Calculations on YAM (Y$_{4}$Al$_{2}$O$_{9}$) with r2SCAN yield a self-trapped hole (STH) level above E$_{v}$ of 2.46 eV and a STH binding energy of 0.979 eV.
With r2SCAN, we obtain for orthorhombic ZrSnO$_{4}$ (Cmmm, no. 65) a self-trapped hole (STH) level above E$_{v}$ of 1.45 eV, a STH binding energy of 0.34 eV and an energy level above the VBM of a hole self-trapped on O of 1.45 eV.
With r2SCAN, we obtain for monoclinic CaV$_{2}$O$_{6}$ (C2/m, no. 12) a self-trapped hole (STH) level above E$_{v}$ of 1.40 eV and a STH binding energy of 0.501 eV.
With r2SCAN+rVV10, we obtain for spinel ZnGa2O4 (Fd-3m) a self-trapped hole (STH) level above E$_{v}$ of 0.72 eV and a STH binding energy of 0.21 eV.
With r2SCAN, we obtain for orthorhombic YScO$_{3}$ (Pnma, no. 62) a self-trapped hole (STH) level above E$_{v}$ of 1.83 eV and a STH binding energy of 0.475 eV.
With r2SCAN, we obtain for trigonal TlAs$_{3}$O$_{8}$ (P-3, no. 147) a self-trapped hole (STH) level above E$_{v}$ of 2.05 eV, a STH binding energy of 0.90 eV and an energy level above the VBM of a hole self-trapped on O of 0.00 eV.
With r2SCAN, we obtain for orthorhombic NaGe$_{2}$N$_{3}$ (Cmc2$_{1}$, no. 36) a self-trapped hole (STH) level above E$_{v}$ of 1.18 eV and a STH binding energy of 0.43 eV.
Calculations on orthorhombic Y$_{2}$HfO$_{5}$ (Cmcm, no. 63) with r2SCAN yield a self-trapped hole (STH) level above E$_{v}$ of 2.02 eV and a STH binding energy of 0.701 eV.